First-principles data

RbCu2P (space group R-3m, No. 166) by r2SCAN meta-GGA => net magnetization 0.0 Bohr magnetons per atom
WMoSe4 (space group P-6m2, No. 187) by HSE06+D3 => net magnetization 0.0 Bohr magnetons per atom